Computed values

| crystal | space group | case | method | remark | EA [eV] | observed |
|---|---|---|---|---|---|---|
| Ge2SSe | P21/m | isolated sheet, 1 layer | DFT (LDA) | - | 3.50 | - |
| BAs (boron arsenide) | P-6m2 | isolated sheet, 2 layers | DFT-PBE | doubtful | 4.37 | - |
| BiSbSnTe4 | R3m | isolated sheet, 1 layer | DFT-r2SCAN | doubtful | 4.27 | - |
| CaF4Sr | R-3m | (11-20) face, 4.0 Å film | RPBE+D3 | - | 1.24 | - |
| BiSbSeTe2 | - | neutral Se vacancy in a sheet, 35-atom cell | DFT-PBEsol | - | 4.15 | - |
| BaNaP | P-62m | (10-10) face, 20.4 Å film | DFT-PBEsol | - | 1.77 | - |
| GaP (gallium phosphide) | R-3m | (11-20) face, 7.8 Å film | DFT-PBE | - | 4.12 | GaP (cubic, F-43m): electron affinity = 3.8 eV |
| BiSbSe3 | R3m | isolated sheet, 3 layers | DFT-HSE06 | doubtful | 5.09 | - |